Simulation summary

| formula | symmetry | system | theory | remark | result |
|---|---|---|---|---|---|
| 4H-SiC | P63mc | Cr on Si's site, site 2b at 1/3 2/3 0.25 | HSE06 | - | emission width at 300 K (hole capture at charge -1) 0.45 eV |
| MgCd4S5 | No. 82 | Li-on-Cd substitution (Li_Cd) | r2SCAN+rVV10 with HSE06 band edges | - | emission width at 300 K (electron capture at charge 0) 0.42 eV |
| Sr3AlP3 | No. 64 | C-on-P substitution (C_P), 8f site at (0, 0.21, 0.4) | r2SCAN+rVV10 with HSE06 band edges | - | emission width at 300 K (electron capture at charge 0) 0.37 eV |
| MgSnP2 | No. 122 | P vacancy (V_P) | r2SCAN with HSE06 band edges | - | emission width at 300 K (hole capture at charge -1) 0.28 eV |
| B-Ta2O5 | - | Gd-on-Ta substitution (Gd_Ta) | r2SCAN with HSE06 band edges | further charges may be stable | emission width at 300 K (electron capture at charge -1) 0.72 eV |
| wurtzite GaN | No. 186 | Cr interstitial (Cr_i) | r2SCAN with HSE06 band edges | further charges may be stable | emission width at 300 K (hole capture at charge +2) 0.54 eV |
| DyBi2O4I | No. 123 | Sn-on-Bi substitution (Sn_Bi) | r2SCAN with HSE06 band edges | - | emission width at 300 K (hole capture at charge -1) 0.48 eV |
| α-Bi2Mo3O12 | - | O vacancy (V_O), Wyckoff position 4e at (0.3, 0.03, 0.91) | r2SCAN with HSE06 band edges | further charges may be stable | emission width at 300 K (hole capture at charge +1) 0.64 eV |